ωB97X-D3(BJ) predicts that the transition state of the gas-phase abstraction Rh(EtCp)(cod) + CH3 → Rh(cyclo[C(CHCH3)CHCHCHCH])(cod) + CH4 (doublet path; cod: 1,5-cyclooctadiene) has a distance between the C and H atoms of the bond being broken of 1.28 angstrom, a MBO(C–H) for the breaking bond of 0.55, a r_C–H (forming bond) of 1.42 angstrom and a C–H Mayer bond order (forming bond) of 0.49. r2SCAN with semicore states predicts that an O atom (bonded to 4 Zn at 1.95 to 1.97 Å) in amorphous gallium zinc oxide with an atomic Ga:Zn ratio of 1:5 (defect-free, quenched sample 7) (remark: such values missed their lab check; a learned potential made the glass) has a ¹⁷O C_Q of 1.13 MHz.